Computed values

According to HSE06, the scandium-vacancy pair (ScAl–VN) in aluminum nitride (AlN) (charge -2, spin 1/2, about C1 symmetry, nucleus: Al with 4 N at 1.86 to 1.90 Å, 5.27 Å from the atom with the most spin) (remark: the isotropic part lacks core polarization) has a smallest-magnitude principal value of the ²⁷Al hyperfine tensor of 26.2 MHz, an intermediate-magnitude principal value of the ²⁷Al hyperfine tensor of 26.4 MHz and a principal ²⁷Al hyperfine coupling of largest magnitude of 31.9 MHz.

At the HSE06 level, the germanium-hafnium pair (GeAl–HfAl) in α-alumina (R3̄c) (charge -1, spin 1/2, about C3 symmetry, nucleus: Al with 6 O at 1.86 to 1.99 Å, 3.33 Å from the atom with the most spin) (remark: the isotropic part lacks core polarization) shows a smallest-magnitude principal value of the ²⁷Al hyperfine tensor of -2.06 MHz, an intermediate-magnitude principal value of the ²⁷Al hyperfine tensor of -5.00 MHz and a principal ²⁷Al hyperfine coupling of largest magnitude of -5.00 MHz.